We ran LAK on r2SCAN geometries on a Ga atom (bonded to 4 O; 3.16 Å from the defect) at interstitial H (charge -1; as H on metal; nearest metals Zn at 1.6 Å, Zn at 1.9 Å, In at 2.5 Å, Zn at 2.7 Å and In at 2.8 Å) in a-InGaZnO4 obtained at a quenching rate of 3 K ps⁻¹ (remark: such values missed their lab check; a learned potential made the glass; usually not the lowest form at this charge; includes a lasting rearrangement of the glass) and found that its ⁷¹Ga NMR quadrupolar coupling parameter C_Q is 10.8 MHz. When the reaction O-H* + AlMe2Cl → O-AlMeCl* + CH4 (first ligand exchange) on α-cristobalite SiO2(101) with 4.9 single Si-OH groups per nm² (A = 1.63 nm² per surface cell) is calculated with HSE06-D3(BJ)//r2SCAN+rVV10 (remark: not checked against measurements), the binding energy before reaction (negative if bound) is -1.49 eV, the energy change on going from the separated reactants to the separated products is -2.77 eV, the product-complex energy relative to the separated reactants (products adsorbed, not yet desorbed) is -2.95 eV and the ΔE_des of the gaseous product is 0.18 eV. We ran r2SCAN ΔSCF on r2SCAN+rVV10 geometries on a surface Si atom (bonded to 3 Si, and to Si of the adsorbate; 0.3 Å below the adsorbate-free surface's top heavy atom) beside reacted SiH2Cl2 (split into ClH2Si (on Si) and Cl (on Si)) on bare Si(100), with buckled dimers (p(2×2)) (coverage 0.85 per nm²) (remark: its lab check passed, but had no case like this; other products may be lower) and found that its Si 2p3/2 core-level binding energy (CLBE, from the surface's pre-adsorption vacuum level, aligned to one measured peak) is 104.42 eV, its Si 2p3/2 binding energy shift relative to the substrate peak is 0.17 eV, its initial-state contribution to the Si 2p3/2 core-level shift relative to the substrate peak is 0.06 eV and its Si 2p3/2 core-level shift from the substrate line (final-state part only) is 0.11 eV. We ran DFT-r2SCAN on rhenium at the zirconium position (ReZr) in monoclinic zirconium(IV) oxide [P21/c, no. 14] (M_tot = 2 μ_B at q = -1, M_tot = 1 μ_B at q = -2, metastable state at q = -1) (remark: one charge is never the lowest (negative U); the spin is unsure) and found that its mass-weighted lattice relaxation ΔQ between the -1 and -2 charge states is 3.36 amu^½ Å and its largest single-atom relaxation between charge states -1 and -2 is 0.35 angstrom. When the Σ = 19 (116)[1-10] symmetrical tilt GB in fcc Rh is calculated with DFT-r2SCAN (remark: this method missed its lab check), the EGB is 1.414 J m-2 and the grain boundary excess volume per unit area is 0.26 angstrom. We ran LDA on r2SCAN geometries on slip by 1/2[1-10] on (111) in PtAl2 [Fm-3m] (between atomic planes 1.71 Å apart) (remark: not checked against measurements) and found that its γus (normal relaxation only) is 1377 mJ/m². When an O atom (bonded to 3 In and 1 Zn; 3.78 Å from the defect) at an O vacancy (charge 0; the missing O was bonded to 4 In; nearest metals In at 1.7 Å, In at 2.1 Å, In at 2.2 Å, In at 2.4 Å and Ga at 3.4 Å) in amorphous 3:1:2 indium-gallium-zinc oxide is calculated with DFT-r2SCAN (remark: such values missed their lab check; a learned potential made the glass; includes a lasting rearrangement of the glass), the ¹⁷O C_Q is -2.20 MHz and the EFG asymmetry parameter η is 0.68. When gaseous Ni(allyl)2⁻ (doublet, anion of: bis(allyl)nickel) is calculated with ωB97X-D3(BJ), the zero point energy (ZPE) is 3.700 eV. When the (111) CTB in Al (aluminium) [Fm-3m, no. 225] (3% tensile strain normal to the plane, including the work done against the constant normal stress) is calculated with DFT-r2SCAN (remark: not checked against measurements), the planar fault energy is 55.4 mJ/m². When a hafnium substitutional (HfGe) in Ge (germanium) (zero net charge, vacancy-interstitial-type complex with hafnium off-center, concentration 1x10^20 cm^-3) is calculated with PBEsol (partly with r2SCAN force constants) + T-matrix and Boltzmann transport (remark: the same calculation in r2SCAN missed its lab check; rough, as its electronic state depends on the k-points; the host's gap nearly or wholly closes in this functional; rough, as an atom is too loosely held to be harmonic; sensitive to a small gap between the defect's levels), the 300 K lattice thermal conductivity with phonon MFPs boundary-limited to 20 nm is 4.22 W m-1 K-1, the 300 K lattice thermal conductivity with phonon MFPs boundary-limited to 100 nm is 6.22 W m-1 K-1 and the 300 K lattice thermal conductivity with phonon MFPs boundary-limited to 1000 nm is 7.59 W m-1 K-1. When OH⁻-induced Si–N bond scission at the Si(OH)2-NH unit of the silicon nitride model ring Si(OH)2NH(SiH2NH)2 in water (3 added explicit waters, c(etchant) = 1 mol/L, associative path instead of the lowest path located) is calculated with ωB97M-V/SMD//B3LYP-D4 (remark: this method missed its lab check; ωB97M-V's Si-N barriers are far below those from measured etch rates), the ΔG‡(25 °C, largest rise from reactants or any earlier minimum) is 54.6 kJ/mol. We ran vdW-DF2 on EtCOOH adsorbed on bare TiN(100) (coverage 0.86 per nm², intact) (remark: at best metastable, as a reacted form is lower in r2SCAN+rVV10) and found that its min. d(O–Ti), adsorbate O to surface Ti is 2.24 angstrom.